| compound | symmetry | system | functional | remark | result |
|---|---|---|---|---|---|
| RhNi | I41/amd | (100) surface, 9.0 Å film | r²SCAN | - | computed band-gap energy 0.00 eV |
| Pt₆Ir₄AlCo | No. 38 | - | r²SCAN | not the ground state; doubtful: the cells may be in different spin or electronic states, so their differences needn't come from the stated change | mixing energy relative to Pt₃Ir₂Al and Pt₃Ir₂Co in the Cmmm structure -1.568 meV per atom |
| orthorhombic BeSiN₂ | No. 33 | tin on the beryllium site, site fraction 1/8 | HISS | - | computed largest eigenvalue gap in the neighborhood of the Fermi level 3.570 eV; computed electronic gap between occupied and empty levels 2.452 eV |
| Zr6In4AlGa | I4/mmm | - | GGA-PBEsol | - | compression modulus 106 GPa |
| RbLiWO₄(100) surface | No. 82 | 5.8 Å slab | MACE-MPA-0 (machine-learned potential) | - | surface energy per unit area 0.27 J/m2 |
| Y₃PTe₂ | No. 164 | - | PET-OMat-S (machine-learned potential) | - | heat of formation -1.50 eV/atom |
| PtAu2 | I4/mmm | - | r²SCAN | - | DOS near EF (about ±0.4 eV) 0.432 states/eV per atom |
| AuSnBi | P3m1 | - | GGA-PBEsol | - | DOS near EF (about ±0.2 eV) 0.474 states/eV per atom; average Fermi velocity 10.67 10⁵ m/s |